According to HSE06 on r²SCAN geometries, a Ga atom (bonded to 4 O; 3.62 Å from the defect) at an O vacancy (charge 0; the missing O was bonded to 2 In and 1 Zn; nearest metals In at 1.8 Å, In at 1.8 Å, Zn at 2.9 Å, Zn at 3.4 Å and Ga at 3.6 Å) in InGaZnO4 in the amorphous state (remark: such values missed their lab check; a learned potential made the glass) has a ⁷¹Ga quadrupolar coupling constant C_Q of 16.6 MHz.